## YPdZn (P31m)
optPBE-vdW results
DOS within ~0.4 eV of E_F: 0.669 states/eV per atom

## V₂CoNiSi₂ (R-3m)
DFT-PBEsol results
DOS within ~0.4 eV of E_F: 0.915 states/eV per atom
near-E_F spin polarization: 14.69 %
largest local spin magnetic moment μ_spin: 0.410 Bohr magnetons